DFT results

HSE06 on r2SCAN geometries run on InGaZnO4 (amorphous), In atom (neighbours O at 2.10, 2.15, 2.18, 2.23, 2.24 and 2.34 Å; nearest metal Ga at 2.98 Å; 4.17 Å from the defect) at interstitial H (charge 0; as H on metal; nearest metals Zn at 1.7 Å, In at 1.9 Å, Ga at 2.8 Å, Zn at 2.8 Å and In at 2.9 Å) (remark: a learned potential made the glass; the structure isn't a minimum in HSE06; this method's Ga and In couplings were 30 to 70% too small in two measured radicals; the isotropic part lacks core polarization; this form is never the stable one in HSE06) finished: ¹¹⁵In isotropic hyperfine coupling constant = -37.5 MHz, principal ¹¹⁵In hyperfine coupling constant of least magnitude = -36.6 MHz, A_mid(¹¹⁵In) (hyperfine principal value of intermediate magnitude) = -37.7 MHz, largest-magnitude principal value of the ¹¹⁵In hyperfine tensor = -38.3 MHz